Calculated properties

- HfLi2Se6W (R3, #146): PBE electron band mass 0.83 m₀
- HfZrSnS6 (P3m1): PBE electron band mass 0.54 m₀
- O6PbSrZr2 (Pmm2, #25): PBEsol (remark: doubtful) electron band mass 1.27 m₀
- Al3GaN8Sc4 (Pm, #6), [100] axis strained uniaxially by -1%: PBEsol (remark: doubtful) electron band mass 0.22 m₀
- B6N5P (R3, #146), under biaxial strain of -3.6% in the (0001) plane, other dimensions fixed: GFN1-xTB (tight binding) electron band mass 0.62 m₀
- AlCs3O3 (P2_1/c, #14), under +1.5% shear between [100] and [010]: PBEsol electron band mass 0.41 m₀
- AlGaO3 (R32, #155): PBEsol electron band mass 0.32 m₀
- Mg5O6Zn (C2/m, #12), (010) biaxial strain, ε = +0.75%: revPBE+D3(BJ) electron band mass 0.32 m₀
- silver aluminum oxide (R3m, #160): PBE electron band mass 0.31 m₀
- BaPbZr2O6 (Amm2), at 9 GPa: PBE electron band mass 0.60 m₀
- Ga6S3Se2Te, freestanding sheet, uniaxial strain of +0.8% parallel to the shortest primitive vector: r²SCAN electron band mass 0.20 m₀
- Co2LiNaO4 (P2/m, #10): PBEsol+U electron band mass 1.57 m₀
- S2SeZn3 (P3m1, #156): optB88-vdW electron band mass 0.14 m₀
- ordered Sn0.25Ge0.75Se (Pm, #6), (001) biaxial strain, ε = -1.5%: LDA (remark: doubtful: the gap is so narrow that the bands may be inverted) electron band mass 0.20 m₀
- GeO4Zr (R-3m, #166): r²SCAN electron band mass 0.49 m₀
- GeSi7C8 (Cm), on the lattice of SnSi7C8: r²SCAN (remark: doubtful) electron band mass 0.35 m₀
- SeSnTe2Zn2 (Cm, #8): r²SCAN electron band mass 0.45 m₀
- lead(II) selenate (C2/c, #15): revPBE electron band mass 0.97 m₀
- ordered Ge0.25Si0.75 (Cm, #8), [001] axis strained uniaxially by -1%: PBE electron band mass 0.26 m₀
- BiGa2O6Sc (R3, #146): PBE electron band mass 0.71 m₀
- Br4TlY (Cmmm, #65): LDA electron band mass 0.73 m₀
- ordered Cd0.5Zn0.5S (P3m1, #156), (0001) biaxial strain, ε = +1%: PBEsol electron band mass 0.14 m₀
- ZnN4H8Br2 (C2/m), +2% biaxial strain in the (001) plane: GLLB-SC electron band mass 0.70 m₀
- BaHf2O6Sr (P4/mmm, #123), under +1.2% shear between [110] and [001]: GLLB-SC (remark: doubtful: the result may have an error that comes from the set-up or the analysis) electron band mass 0.56 m₀